Computed values

Formula & Space group & Case & Theory & Remark & Result \\
\hline
NiPtCoFe & I$\bar{4}$m2 & - & DFT-PBEsol & without LO-TO splitting & highest-frequency Γ mode without LO–TO splitting 243 cm⁻¹ \\
Nb$_{3}$Te$_{4}$ & P6$_{3}$/m & - & DFT-HSE06 & - & density of states within about 0.4 eV of the Fermi energy 0.277 states/eV per atom \\
OsTaSb(110) surface & F$\bar{4}$3m & 10.9-Å-thick slab & r2SCAN+SOC & doubtful & WF 4.26 eV \\
cubic double perovskite TaAlSr$_{2}$O$_{6}$ & - & Cr-for-Ta substitution, substitution level 1/4 & DFT-r2SCAN & - & total spin magnetic moment of the cell 1 μB; maximum local spin moment 1.285 μB \\